CoNiTe4 in C2/m, (010) surface, 7.7 Å film
functional: DFT-PBEsol
WF: 4.71 eV

Cd7Se5Te2 in #160, neutral antisite cadmium on the tellurium sublattice (site 2 of 2), 42-site supercell
functional: DFT (r2SCAN)
mean radial displacement of the defect's first coordination shell (positive outward): -0.201 Å
maximum host-atom displacement: 1.007 Å

As5Ga4In2P in #8, neutral arsenic vacancy (site 3 of 5), 36-site supercell
functional: DFT-PBEsol
remark: doubtful
total spin moment ms of the cell: 0.209 μ_B
highest spin magnetic moment among all atomic sites: 0.014 μ_B

Ga3PdRh2Sc3 in #189
functional: PET-OMat-S (machine-learned potential)
average volume per atom: 17.2 Å³ per atom